Calculations on GeSiS<sub>4</sub> (P-4m2, no. 115) with r²SCAN+rVV10 yield a harmonic mean of the directional hole effective masses of 0.982 m_e, a polycrystalline shear modulus in the Voigt-Reuss-Hill approximation of 20.99 GPa, a Young's modulus (Voigt–Reuss–Hill average) of 52.69 GPa, an elastic tensor component C<sub>11</sub> of 173.3 GPa and an elastic tensor component C<sub>12</sub> of -5.19 GPa.
Calculations on Sb2O5 (P21/c) (-1.6% biaxial strain in the (100) plane) with GGA-PBEsol (remark: doubtful: this method may have relaxed the cell to another structure than the given one) yield a harmonic mean of the directional hole effective masses of 0.951 m_e.